Relaxed structures from a DFT study of NO adsorbed on bare bixbyite In2O3(111)

They can include metastable forms and reference structures, such as a clean host or a free molecule. Learned potentials proposed many of the starting structures, and made any amorphous part.

A slab (In48NO73, net moment 1 μB), relaxed in r2SCAN+rVV10 with the first 40 atoms held:
122
Lattice="14.3236 0 0 -7.1618 12.4046 0 0 0 25" pbc="T T F"
O -0.072 6.263 5
O 1.769 9.211 5
O -1.705 9.331 5
O 3.417 6.011 5.369
O -3.668 6.436 5.37
O 0.243 12.359 5.369
O 10.505 0.03 5.508
O 8.788 2.981 5.468
O 1.933 3.287 5.507
O 5.347 3.3 5.468
O 7.343 6.12 5.468
O 9.039 9.083 5.508
In -0.003 8.268 5.784
In 6.966 1.944 5.857
In 9.152 5.06 5.857
In 5.36 5.396 5.857
In -1.804 5.543 5.966
In 3.259 8.071 5.965
In -1.462 11.191 5.966
In 10.611 2.016 6.104
In 3.6 2.203 6.105
In 1.517 5.307 6.093
In 7.268 8.181 6.105
In -3.327 8.433 6.094
In 1.802 11.065 6.093
In 0.326 2.225 6.333
In -5.4 11.005 6.333
In 5.066 11.575 6.333
O 1.904 0.682 6.372
O 12.775 1.308 6.37
O 6.798 10.41 6.373
O 5.116 0.781 6.595
O 11.085 4.04 6.595
O 5.277 7.579 6.595
O -0.346 4.232 6.854
O 3.665 9.989 6.854
O -3.326 10.585 6.854
O 1.596 7.308 7.069
O -1.633 7.364 7.07
O 0.03 10.133 7.069
O 7.214 2.205 7.957
O 5.448 5.04 7.958
O 8.809 5.159 7.962
O 10.524 1.81 8.246
O 3.476 2.39 8.231
O 7.487 8.208 8.245
O 1.928 4.868 8.382
O -3.911 8.294 8.376
O 1.98 11.643 8.391
O 0.295 1.975 8.48
O -5.602 11.136 8.49
O 5.277 11.673 8.481
In 5.348 1.292 8.748
In 5.604 7.095 8.728
In 2.064 0.831 8.777
In 12.577 1.344 8.848
In 10.535 3.987 8.757
In 6.851 10.22 8.8
In -0.003 4.131 8.979
In 7.159 4.138 8.97
In -3.57 10.33 8.972
In 3.569 10.347 8.974
In 1.741 6.916 9.118
In -2.046 7.435 9.116
In 0.299 10.457 9.118
In 8.695 1.158 9.167
In 3.791 4.28 9.192
In 8.976 6.974 9.192
O -0.308 6.278 9.498
O 1.897 9.011 9.519
O 5.174 9.011 9.537
O -1.564 9.523 9.5
O -1.932 3.36 9.622
O -3.251 12.372 9.575
O 6.812 0.06 9.709
O 10.858 5.873 9.727
O 3.804 6.461 9.728
O 5.512 3.114 9.995
O 8.861 3.233 9.985
O 7.095 6.072 9.991
O 1.675 0.96 10.831
O 12.699 0.86 10.95
O 7.021 10.569 10.924
O 0.337 4.038 11.111
O -3.848 10.096 11.096
O 3.612 10.674 11.168
O 8.991 0.707 11.302
O 3.236 4.221 11.35
O 9.194 7.496 11.351
In -0.331 6.051 11.636
O 1.544 6.965 11.604
O -1.914 7.584 11.602
In -1.765 9.659 11.633
O 0.368 10.282 11.597
In 2.076 9.102 11.655
In 5.352 9.401 11.685
In 7.028 0.093 11.844
In -3.805 12.256 11.828
In -1.535 2.979 11.861
In 10.725 6.078 11.858
In 3.682 6.23 11.857
In 0.11 0.068 11.998
In 10.927 0.25 11.953
In 1.811 2.757 11.994
In 8.618 9.488 11.971
In 8.922 2.91 12.082
In 5.167 3.21 12.096
In 7.354 6.302 12.09
O 6.968 2.15 12.494
O 10.878 2.296 12.529
O -1.935 4.986 12.466
O 8.975 4.987 12.503
O 5.522 5.291 12.49
O 3.801 8.22 12.467
O -1.889 11.581 12.456
O 3.657 1.835 12.594
O 6.916 8.307 12.566
O 0.056 1.978 12.922
O -5.483 11.373 12.893
O 5.404 11.356 13.266
O 3.547 11.847 14.123
N 4.63 11.286 14.301

A slab (In48NO73, net moment 1 μB), relaxed in r2SCAN+rVV10 with the first 40 atoms held:
122
Lattice="14.3236 0 0 -7.1618 12.4046 0 0 0 25" pbc="T T F"
O -0.072 6.263 5
O 1.769 9.211 5
O -1.705 9.331 5
O 3.417 6.011 5.369
O -3.668 6.436 5.37
O 0.243 12.359 5.369
O 10.505 0.03 5.508
O 8.788 2.981 5.468
O 1.933 3.287 5.507
O 5.347 3.3 5.468
O 7.343 6.12 5.468
O 9.039 9.083 5.508
In -0.003 8.268 5.784
In 6.966 1.944 5.857
In 9.152 5.06 5.857
In 5.36 5.396 5.857
In -1.804 5.543 5.966
In 3.259 8.071 5.965
In -1.462 11.191 5.966
In 10.611 2.016 6.104
In 3.6 2.203 6.105
In 1.517 5.307 6.093
In 7.268 8.181 6.105
In -3.327 8.433 6.094
In 1.802 11.065 6.093
In 0.326 2.225 6.333
In -5.4 11.005 6.333
In 5.066 11.575 6.333
O 1.904 0.682 6.372
O 12.775 1.308 6.37
O 6.798 10.41 6.373
O 5.116 0.781 6.595
O 11.085 4.04 6.595
O 5.277 7.579 6.595
O -0.346 4.232 6.854
O 3.665 9.989 6.854
O -3.326 10.585 6.854
O 1.596 7.308 7.069
O -1.633 7.364 7.07
O 0.03 10.133 7.069
O 7.23 2.198 7.958
O 5.446 5.049 7.963
O 8.802 5.145 7.957
O 10.51 1.815 8.231
O 3.466 2.38 8.245
O 7.489 8.209 8.247
O 1.929 4.871 8.376
O -3.917 8.297 8.39
O 1.976 11.64 8.382
O 0.313 1.984 8.49
O -5.59 11.138 8.481
O 5.298 11.673 8.48
In 5.372 1.306 8.728
In 10.526 3.986 8.748
In 2.042 0.823 8.801
In 12.566 1.373 8.777
In 5.598 7.13 8.757
In 6.866 10.221 8.847
In -0.004 4.148 8.972
In 7.156 4.131 8.97
In -3.589 10.322 8.974
In 3.58 10.337 8.979
In 1.741 6.915 9.115
In -2.049 7.435 9.119
In 0.296 10.454 9.118
In 8.716 1.143 9.192
In 3.79 4.286 9.192
In 8.968 6.951 9.167
O -0.308 6.289 9.501
O 1.873 8.999 9.498
O -1.596 9.542 9.52
O -3.234 12.381 9.538
O -1.933 3.403 9.574
O 5.213 9.052 9.622
O 6.82 0.064 9.728
O 10.86 5.87 9.71
O 3.802 6.467 9.728
O 5.512 3.108 9.991
O 8.865 3.217 9.995
O 7.088 6.057 9.985
O 12.648 0.971 10.831
O 1.655 0.794 10.925
O 7.224 10.567 10.95
O 0.337 4.024 11.097
O 3.49 10.678 11.111
O -3.894 10.195 11.168
O 9.21 7.433 11.302
O 9.045 0.692 11.35
O 3.229 4.214 11.351
In -0.326 6.046 11.634
O 1.545 6.955 11.604
O -1.932 7.582 11.599
In 2.082 9.092 11.636
O 0.352 10.259 11.606
In -1.765 9.651 11.656
In -3.66 12.339 11.686
In -1.556 2.982 11.828
In 10.723 6.04 11.844
In 7.082 0.073 11.857
In 3.691 6.248 11.859
In 5.344 9.585 11.861
In 14.203 0.06 11.997
In 11.025 0.189 11.995
In 1.792 2.72 11.971
In 8.637 9.337 11.955
In 8.955 2.87 12.096
In 5.184 3.217 12.09
In 7.337 6.272 12.083
O 6.975 2.136 12.491
O -1.928 4.978 12.457
O 8.972 4.96 12.495
O 5.512 5.279 12.504
O 3.806 8.236 12.466
O 6.89 8.271 12.529
O -1.863 11.586 12.468
O 3.666 1.836 12.566
O 10.9 2.249 12.594
O 0.048 1.969 12.893
O 5.414 11.464 12.922
O -5.375 11.395 13.273
O -4.872 9.539 14.124
N -4.918 10.758 14.302

A slab (In48NO73, net moment 1 μB), relaxed in r2SCAN+rVV10 with the first 40 atoms held:
122
Lattice="14.3236 0 0 -7.1618 12.4046 0 0 0 25" pbc="T T F"
O -0.072 6.263 5
O 1.769 9.211 5
O -1.705 9.331 5
O 3.417 6.011 5.369
O -3.668 6.436 5.37
O 0.243 12.359 5.369
O 10.505 0.03 5.508
O 8.788 2.981 5.468
O 1.933 3.287 5.507
O 5.347 3.3 5.468
O 7.343 6.12 5.468
O 9.039 9.083 5.508
In -0.003 8.268 5.784
In 6.966 1.944 5.857
In 9.152 5.06 5.857
In 5.36 5.396 5.857
In -1.804 5.543 5.966
In 3.259 8.071 5.965
In -1.462 11.191 5.966
In 10.611 2.016 6.104
In 3.6 2.203 6.105
In 1.517 5.307 6.093
In 7.268 8.181 6.105
In -3.327 8.433 6.094
In 1.802 11.065 6.093
In 0.326 2.225 6.333
In -5.4 11.005 6.333
In 5.066 11.575 6.333
O 1.904 0.682 6.372
O 12.775 1.308 6.37
O 6.798 10.41 6.373
O 5.116 0.781 6.595
O 11.085 4.04 6.595
O 5.277 7.579 6.595
O -0.346 4.232 6.854
O 3.665 9.989 6.854
O -3.326 10.585 6.854
O 1.596 7.308 7.069
O -1.633 7.364 7.07
O 0.03 10.133 7.069
O 7.227 2.197 7.961
O 5.449 5.05 7.965
O 8.803 5.146 7.959
O 10.512 1.816 8.233
O 3.469 2.378 8.245
O 7.489 8.206 8.245
O 1.931 4.869 8.377
O -3.915 8.298 8.391
O 1.976 11.641 8.381
O 0.312 1.985 8.485
O -5.59 11.136 8.479
O 5.288 11.676 8.476
In 5.367 1.3 8.736
In 10.527 3.985 8.749
In 2.043 0.823 8.803
In 12.569 1.371 8.789
In 5.598 7.128 8.757
In 6.854 10.221 8.82
In -0.003 4.144 8.973
In 7.157 4.132 8.973
In -3.584 10.326 8.97
In 3.577 10.335 8.978
In 1.742 6.913 9.115
In -2.047 7.435 9.119
In 0.298 10.455 9.117
In 8.716 1.143 9.194
In 3.792 4.283 9.194
In 8.97 6.954 9.171
O -0.307 6.288 9.502
O 1.871 8.997 9.499
O -1.591 9.54 9.516
O -1.933 3.404 9.579
O 5.204 9.045 9.613
O -3.238 12.376 9.557
O 6.821 0.062 9.729
O 10.856 5.873 9.713
O 3.802 6.462 9.728
O 5.513 3.109 9.994
O 8.865 3.219 9.996
O 7.094 6.065 9.992
O 12.671 0.969 10.843
O 1.65 0.82 10.909
O 7.188 10.571 10.905
O 0.342 4.024 11.098
O 3.491 10.68 11.109
O -3.89 10.169 11.156
O 9.214 7.45 11.323
O 9.044 0.692 11.353
O 3.236 4.213 11.359
In -0.321 6.044 11.635
O 1.55 6.957 11.61
O -1.927 7.582 11.603
In 2.087 9.094 11.636
In -1.757 9.652 11.649
O 0.356 10.262 11.608
In -3.71 12.311 11.724
In -1.545 2.976 11.836
In 10.728 6.038 11.845
In 7.073 0.076 11.857
In 3.696 6.248 11.858
In 8.613 9.38 11.902
In 5.345 9.596 11.857
In 14.235 0.048 12.028
In 11.034 0.193 11.991
In 1.796 2.721 11.979
In 8.956 2.869 12.097
In 5.18 3.214 12.093
In 7.345 6.287 12.09
O 6.974 2.137 12.495
O -1.923 4.976 12.459
O 8.976 4.964 12.497
O 5.521 5.285 12.502
O 3.818 8.238 12.46
O -1.876 11.581 12.467
O 3.664 1.827 12.575
O 10.902 2.252 12.592
O 6.921 8.301 12.564
O 0.057 1.973 12.911
O 5.414 11.465 12.927
O -5.482 11.254 13.126
N -5.404 11.225 14.581
O -5.269 12.286 15.034
